{"formula": "bare monoclinic HfO2(001)", "case": "ordered monolayer of the phosphonic acid C6H2F5O3P (R-PO(OH)2 → RPO3H* + H*, R = pentafluorophenyl, H* on a surface anion)", "xc": "rev-vdW-DF2", "remark": "this kind of calculation missed its lab check; at one density or more, protons moved, so the layer isn't quite the equation's product; at one density or more, includes a rearrangement of the surface; at one density or more, the reference surface relaxed to a lower form", "SAM packing density with the lowest energy per adsorbate (1.9 vs 2.53 vs 3.79) [molecules/nm²]": 1.90}
{"formula": "uncoated rutile-phase GeO2(110)", "case": "ordered monolayer of C6H6O (R-OH → RO* + H*, R = phenyl, H* on a surface anion)", "xc": "rev-vdW-DF2", "remark": "this kind of calculation missed its lab check; sensitive to the slab's thickness; at one density or more, protons moved, so the layer isn't quite the equation's product", "SAM packing density with the lowest energy per adsorbate (2.8 vs 3.74 vs 4.2) [molecules/nm²]": 2.80}